Calculated properties

crystal & space group & system & method & remark & result \\
\hline
VCo$_{8}$ & I4/mmm, No. 139 & - & PBEsol & doubtful & near-Fermi-level density of states (DOS, window half-width ≈ 0.4 eV) 1.217 states/eV per atom; spin polarisation of the electronic states near the Fermi level -48.11 %; highest spin moment of any atom 1.395 μB \\
AuAg$_{4}$In(100) slab & Cmmm, No. 65 & 8.2 Å slab & r2SCAN & - & work function φ 4.4 eV \\
Ti$_{2}$Co & I4/mcm, No. 140 & - & r2SCAN & - & near-Fermi-level density of states (DOS, window half-width ≈ 0.2 eV) 1.119 states/eV per atom \\
zircon (ZrSiO$_{4}$) & - & point defect Se$_{\mathrm{O}}$, 1 out of 32 & MS0 & doubtful: it includes the strain energy of another functional's geometry & substitution energy E$_{sub}$ 7.0 eV \\
Cr4GeC2As & P-6m2 & (11-20) surface, 5.9 Å film & r2SCAN & - & near-Fermi-level density of states (DOS, window half-width ≈ 0.2 eV) 0.559 states/eV per atom; spin polarisation of the electronic states near the Fermi level 14.05 %; highest spin moment of any atom 2.501 μB \\
InAl$_{5}$Sb$_{6}$ & Pm, No. 6 & point defect Ti$_{\mathrm{Al}}$ (site 3 of 5), 1 out of 10 & PBEsol & - & total spin magnetic moment of the cell 1 μB; highest spin moment of any atom 0.829 μB \\
W3MoC4 & - & (100) film, about 7 Å thick ({11-20} on the underlying hexagonal axes), with Cr for the outermost Mo & PBEsol & - & work function φ 4.7 eV \\
BaBi$_{2}$B$_{2}$O$_{7}$ & R32, No. 155 & - & HSE06 & - & formation enthalpy -2.1 eV atom⁻¹ \\
SrTe$_{2}$ & I4/mcm, No. 140 & - & N12-SX & - & calculated bandgap 0.9 eV \\
Rh$_{3}$Ni & Fmmm, No. 69 & - & r2SCAN & - & net spin moment 0.4 μB/atom \\
Sr2FeTaO6 & - & (010) film, about 11 Å thick & HISS & not the ground state & electron affinity (EA) 3.4 eV \\
Ni$_{4}$Cu$_{3}$Zn & I4/mmm, No. 139 & - & r2SCAN & doubtful & near-Fermi-level density of states (DOS, window half-width ≈ 0.2 eV) 1.199 states/eV per atom \\
GaAl$_{4}$Se$_{7}$ & Pmn2$_{1}$, No. 31 & point defect Al$_{\mathrm{Se}}^{×}$ (site 1 of 4), 24-atom simulation cell & HISS & - & near-Fermi-level density of states (DOS, window half-width ≈ 0.4 eV) 0.100 states/eV per atom \\
Mg$_{8}$Pd$_{2}$Sn$_{3}$(100) slab & Cmmm, No. 65 & 13.0 Å slab & PBEsol & - & calculated bandgap 0.0 eV \\
FeSbSe(001) slab & P2$_{1}$/c, No. 14 & 11.3 Å slab & r2SCAN & doubtful & mean nearest-neighbour distance 2.431 Å; height difference between the highest and lowest nuclei in the film 10.60 Å; shortest interatomic distance 2.345 Å \\
BaIrSbO$_{6}$ & P312, No. 149 & - & r2SCAN & - & net spin moment 0.2 μB/atom \\
Ta$_{3}$Ag$_{2}$ & Fmmm, No. 69 & - & PBEsol & doubtful: it relaxed to a cell whose proportions differ from the given one's by over 8% & incompressibility 181 GPa \\
Zr2NiGe2 & C2/m & - & r2SCAN & - & calculated bandgap 0.0 eV \\
Ba$_{3}$W$_{2}$O$_{9}$ & R$\bar{3}$c, No. 167 & point defect Sb$_{\mathrm{W}}$, 1 out of 4 & r2SCAN+rVV10 & - & calculated largest E$_{g}$ near the Fermi energy 3.791 eV; calculated energy gap between occupied and unoccupied states 0.026 eV \\
Ir$_{2}$NiGe$_{4}$ & - & slab cut parallel to the (001) plane, thickness: approx. 11 Å, indexing: ordered cell & optB88-vdW & - & work function φ 4.9 eV \\
Ba3SrTa4Ir4 & I4mm & - & PBEsol & - & calculated bandgap 0.0 eV \\
MnCO3 & P2/c & - & HSE06 & not the ground state & net spin moment 1.0 μB/atom \\
GaAl5P3As3 & Pm & - & HSE06 & - & calculated largest E$_{g}$ near the Fermi energy 2.052 eV; calculated energy gap between occupied and unoccupied states 2.052 eV \\
RbMnSe2 & I-4m2 & (100) surface, 5.9 Å film & vdW-DF-cx & doubtful & near-Fermi-level density of states (DOS, window half-width ≈ 0.2 eV) 0.574 states/eV per atom \\
Mg3Hf3Zr & P63/m & neutral Zr interstitial, 28-atom cell, from the pure elements & r2SCAN & - & defect formation energy 2.5 eV \\
B1 MgSe & - & - & HSE06+BSE & - & median optical transition energy 5.384 eV \\
SrBi$_{2}$HfS$_{4}$O$_{2}$ & P1, No. 1 & - & SCAN & doubtful: it includes the strain energy of another functional's geometry & formation enthalpy -1.6 eV atom⁻¹ \\
Sc3Zn4Si2 & P-62m & (10-10) surface, 11.1 Å film & r2SCAN+D3(BJ)-ATM & - & work function φ 3.4 eV \\
CsCl-type RuSi & Pm-3m & W substituting for Si, 1 in 16 & WC & doubtful: it includes the strain energy of another functional's geometry & substitution energy E$_{sub}$ 3.0 eV \\
MnP-type NiSi & Pnma & (001) surface, 11.0 Å film & HSEsol & doubtful: it includes the strain energy of another functional's geometry & surface formation energy 2.2 J/m² \\
Mg$_{2}$C$_{3}$ & P2$_{1}$/c, No. 14 & point defect Cl$_{\mathrm{C}}$ (2-fold site), 1 out of 18 & r2SCAN & - & total spin magnetic moment of the cell 0.999 μB; highest spin moment of any atom 0.167 μB \\
CdI$_{2}$ & P$\bar{3}$m1, No. 164 & 2D sheet, 4 ML & HSE06+D3 & - & electron affinity (EA) 3.7 eV \\